reaction Ru(cymene)(chd)* → Ru(cyclo[CH2CHCHCHCHCH])(cymene)* + H* on Ru(0001), chd: 1,3-cyclohexadiene, cymene: p-cymene; harmonic transition-state theory on r2SCAN+rVV10//rev-vdW-DF2 (remark: the same calculation in rev-vdW-DF2 missed its lab check on barriers); log10 of the rate constant of the forward reaction in s⁻¹ at 200 °C: 4.7; log10 of the rate constant of the forward reaction in s⁻¹ at 300 °C: 6.2; log10 of the rate constant of the forward reaction in s⁻¹ at 400 °C: 7.3; common logarithm of the rate constant of the back reaction in s⁻¹ per site, at 300 °C and unit coverages: -20.2; log10 of the reactive sticking probability at 300 °C: 0.0
surface reaction cyclo[C(CHCH)CCHCHCH](ads) → cyclo[C(CHC)CCHCHCH](ads) + H(ads) on Rh(211); harmonic transition-state theory on RPBE//rev-vdW-DF2; log10 of the rate constant of the forward reaction in s⁻¹ at 200 °C: 8.5; log10 of the rate constant of the forward reaction in s⁻¹ at 300 °C: 9.3; log10 of the rate constant of the forward reaction in s⁻¹ at 400 °C: 9.9; common logarithm of the rate constant of the back reaction in s⁻¹ per site, at 300 °C and unit coverages: 7.1
N₂H₄ + F → NH₂NH + HF reaction with all species adsorbed on Mo(321); harmonic transition-state theory on optB88-vdW//rev-vdW-DF2 (remark: the same calculation in rev-vdW-DF2 missed its lab check on barriers); log10 of the forward rate constant in s⁻¹ at 200 °C, per site at unit coverages: -0.2; log10 of the forward rate constant in s⁻¹ at 300 °C, per site at unit coverages: 2.2; log10 of the forward rate constant in s⁻¹ at 400 °C, per site at unit coverages: 3.8; common logarithm of the rate constant of the back reaction in s⁻¹ per site, at 300 °C and unit coverages: 10.3
P-P bond scission in adsorbed P2 to give 2 P* on Ir(111); harmonic transition-state theory on r2SCAN+rVV10//rev-vdW-DF2 (remark: the same calculation in rev-vdW-DF2 missed its lab check on barriers); log10 of the rate constant of the forward reaction in s⁻¹ at 200 °C: 11.9; log10 of the rate constant of the forward reaction in s⁻¹ at 300 °C: 12.0; log10 of the rate constant of the forward reaction in s⁻¹ at 400 °C: 12.1; common logarithm of the rate constant of the back reaction in s⁻¹ per site, at 300 °C and unit coverages: 1.0
the reaction MoI4* + H* → MoI3* + HI* on Si-terminated tetragonal MoSi2(112); harmonic transition-state theory on r2SCAN+rVV10//rev-vdW-DF2 (remark: the same calculation in rev-vdW-DF2 missed its lab check on barriers; close to its periodic image, so may depend on the cell's size; further bonds break past the saddle); log10 of the forward rate constant in s⁻¹ at 200 °C, per site at unit coverages: -9.4; log10 of the forward rate constant in s⁻¹ at 300 °C, per site at unit coverages: -5.5; log10 of the forward rate constant in s⁻¹ at 400 °C, per site at unit coverages: -2.7; common logarithm of the rate constant of the back reaction in s⁻¹ per site, at 300 °C and unit coverages: -6.2
CH₃C* dissociation into CH₃* and C* on the N/Ti-terminated TiN(100) surface; harmonic transition-state theory on rev-vdW-DF2 (remark: this method missed its lab check on barriers); log10 of the rate constant of the forward reaction in s⁻¹ at 200 °C: -3.4; log10 of the rate constant of the forward reaction in s⁻¹ at 300 °C: -0.5; log10 of the rate constant of the forward reaction in s⁻¹ at 400 °C: 1.6; common logarithm of the rate constant of the back reaction in s⁻¹ per site, at 300 °C and unit coverages: 5.3